Simulation summary

Ru-Cu-Zn compound Ru2CuZn9 (P4/mmm, #123) by DFT-r2SCAN => main component Vzz of the EFG tensor at Ru -3.96 ×10²¹ V/m², quadrupole asymmetry parameter for ruthenium 0.00, Ru NQCC (absolute value) 44.0 MHz, highest ν_NQR(Ru) 13.2 MHz, main component Vzz of the EFG tensor at Cu 0.35 ×10²¹ V/m², quadrupole asymmetry parameter for copper 0.00